AgCu2PS4 (No. 31), +2.4% uniaxial strain along [010] / PET-MAD-S 1.6+D3(BJ) (machine-learned potential) / volume: 18.3 Å³/atom